cubic BaCo$_{4}$SnO$_{7}$ [#216]; r2SCAN+U; formation energy -1.7 eV atom⁻¹
hexagonal CaRhP [#194]; r2SCAN+rVV10; formation energy -1.1 eV atom⁻¹
hexagonal Ra$_{2}$MnReO$_{6}$ [#187]; r²SCAN; formation energy -2.4 eV atom⁻¹
rhombohedral SmCd$_{3}$ [#166]; r²SCAN; formation energy -0.3 eV atom⁻¹